Q: What does MACE-MPA-0 (machine-learned potential) give for W substituting for V in VPt3 in Pm-3m (1 in 8)?
A: The substitution energy is 1.14 eV.